{"formula": "hafnium oxide (HfO2)", "sg": "Pca21", "case": "Ta–Si complex (Ta_Hf–Si_Hf), charge -2, spin 1/2, about C1 symmetry, nucleus: Hf with 7 O at 2.03 to 2.25 Å, 3.48 Å from the atom with the most spin", "xc": "PBEsol on HSE06 geometries", "remark": "hardly checked against measurements for such a metal; the electron may be partly the host's own; the isotropic part lacks core polarization", "Hf-177 isotropic HFCC [MHz]": 11.0, "¹⁷⁷Hf anisotropic hyperfine parameter b (A∥ = a + 2b) [MHz]": 0.34}